Simulation summary

the gas-phase dissociative ionization e⁻ + Rh(EtCp)2 → Rh(EtCp) + EtCp⁺ + 2 e⁻ / ωB97M-V//ωB97X-D3(BJ) (remark: not checked against measurements; a ground state's spin is unsure) / minimum energy thermochemically required for the reaction at 0 K: 11.70 eV
reaction NbOF2(g) + e⁻ → NbOF(g) + F⁻(g) / B2GP-PLYP-D3(BJ)//ωB97X-D3(BJ) (remark: not checked against measurements) / minimum energy thermochemically required for the reaction at 0 K: 3.03 eV
the gas-phase dissociative electron attachment e⁻ + CHF2O → CHF2⁻ + O, parent molecule: difluoromethoxy radical / B2GP-PLYP-D3(BJ)//ωB97X-D3(BJ) (remark: not checked against measurements) / minimum energy thermochemically required for the reaction at 0 K: 3.51 eV
gas-phase dissociative ionization e⁻ + Ge2 → Ge⁺ + Ge + 2 e⁻, parent molecule: digermanium / B2GP-PLYP-D3(BJ)//ωB97X-D3(BJ) (remark: not checked against measurements; an atom's spin-orbit lowering may be too small) / minimum energy thermochemically required for the reaction at 0 K: 10.53 eV
gas-phase DEA reaction SiF3Cl + e⁻ → SiF3⁻ + Cl / PBE0-D3(BJ)//ωB97X-D3(BJ) (remark: not checked against measurements) / minimum energy thermochemically required for the reaction at 0 K: 2.62 eV
gas-phase electron-impact dissociative ionization e + WCl3Br → WCl3⁺ + Br + 2e / B2GP-PLYP-D3(BJ)//ωB97X-D3(BJ) (remark: not checked against measurements; a ground state's spin is unsure) / minimum energy thermochemically required for the reaction at 0 K: 11.50 eV
the gas-phase ion-pair formation e⁻ + Mo(O)HCl → Mo(O)H⁺ + Cl⁻ + e⁻ / PBE0-D3(BJ)//ωB97X-D3(BJ) (remark: not checked against measurements) / minimum energy thermochemically required for the reaction at 0 K: 9.07 eV
gas-phase dissociative electron attachment e⁻ + In(C5Me5)Me → InMe + C5Me5⁻ / r2SCAN-D4//ωB97X-D3(BJ) (remark: not checked against measurements) / minimum energy thermochemically required for the reaction at 0 K: -0.16 eV